Calculated properties

We ran MS1 on Zn4SnGeSi2As8 [P1] (remark: doubtful: it includes the strain energy of another functional's geometry) and found that its formation energy referenced to the P1 phases of Zn$_2$GeSiAs$_4$ and Zn$_2$SnSiAs$_4$ is 11.91 meV atom⁻¹.